First-principles data

Calculations on B substituting for Si at the coincidence interface of Si-terminated CoSi2(111) with Ru(0001) (one solute atom per 0.86 nm², matched at 7:13 surface cells, rotated by 5.2°, Ru strained by 2% and 2%) with DFT-r2SCAN (remark: not checked against measurements; an idealized interface, with no sites tried inside the Ru; the conductor would break within itself first) yield a fracture-surface segregation energy of a substitutional solute relative to bulk CoSi₂, solute on the CoSi₂ side (negative if bound) of -0.93 eV.

With DFT-r2SCAN, we obtain for S substituting for Co at the coincidence interface of Si-terminated CoSi2(111) with Ti(0001) (0.86 nm² of interface per solute atom, supercell with 7:12 surface cells, rotation angle 10.9°, in-plane strains in Ti of -2.2% and -2.2%) (remark: not checked against measurements; an idealized interface, with no sites tried inside the Ti; the partner has distorted; the fracture surfaces are metastable; a lower, rearranged form isn't counted; the host has moments that may be an artifact; the interface was relaxed in a higher electronic state; the conductor would break within itself first) a free-surface segregation energy from a substitutional site in bulk CoSi2 (negative if bound) (solute on the Ti fracture surface) of -4.08 eV.